| Formula | Space group | Functional | S-wave velocity of the polycrystalline material [km s⁻¹] | Debye temperature from elastic constants [K] |
|---|---|---|---|---|
| triclinic ordered Zn$_{0.5}$Cd$_{0.5}$Se$_{0.25}$S$_{0.75}$ | No. 1 | PBEsol | 2.115 | 253.0 |
| Cu2PbGeCl6 | R-3 | PBEsol | 1.423 | 164.1 |